Simulation summary

With r²SCAN+rVV10, we obtain for Cu2SnTaTe5 (P1) a density of 7.07 g/cm^3, a formation energy ΔE_cp relative to the most competing phases of 106 meV atom⁻¹, an E_coh per atom of 3.81 eV per atom and a Fermi-level density of states of 0.40 per eV per atom.
Calculations on ScAlTiO5 (Cm, monoclinic) with r2SCAN meta-GGA yield a density of 3.82 g/cm^3 and an E_coh per atom of 6.73 eV per atom.
With r²SCAN+U, we obtain for Mn2MoF7 (C2, monoclinic) a density of 4.17 g/cm^3 and a formation energy ΔE_cp relative to the most competing phases of 31 meV atom⁻¹.
Calculations on W2CuSn (P4/nmm, tetragonal) with r2SCAN meta-GGA yield a density of 13.32 g/cm^3, a formation energy ΔE_cp relative to the most competing phases of 181 meV atom⁻¹, an E_coh per atom of 5.59 eV per atom and a Fermi-level density of states of 0.39 per eV per atom.
Calculations on K5Ag6TbCu2F32 (C2, monoclinic) with HSE06 hybrid DFT yield a density of 3.77 g/cm^3 and a formation energy ΔE_cp relative to the most competing phases of 20 meV atom⁻¹.
With DFT (PBEsol), we obtain for Ni2Pd11Sn3 (P4/mmm, tetragonal) a density of 11.44 g/cm^3, a formation energy ΔE_cp relative to the most competing phases of 43 meV atom⁻¹ and a Fermi-level density of states of 0.84 per eV per atom.
With r2SCAN meta-GGA, we obtain for rock-salt ZnO (Fm-3m, cubic) a density of 6.96 g/cm^3, a formation energy ΔE_cp relative to the most competing phases of 103 meV atom⁻¹ and an E_coh per atom of 3.69 eV per atom. Experimentally, it has a density of 6.91 g/cm³ (rock salt). Experimentally, ZnO (P63mc) has a cohesive energy of 174 kcal/mol (four-coordinate structure).
With r2SCAN meta-GGA, we obtain for SiP2N4S (P-1, triclinic) a density of 2.63 g/cm^3, a formation energy ΔE_cp relative to the most competing phases of 35 meV atom⁻¹ and an E_coh per atom of 4.80 eV per atom.